First-principles data

TaCr2 in Fd-3m; rMS-RPBEl; electronic density of states near the Fermi level (within about 0.2 eV): 0.932 states/eV per atom
LiRhNiGa in F-43m; GGA-PBEsol; volumetric mass density: 8.234 g/cm3; mean nearest-neighbour distance: 2.499 Å; cell parameter a: 5.771 Å; avg. NN distance at the Rh site (8 neighbors): 2.499 Å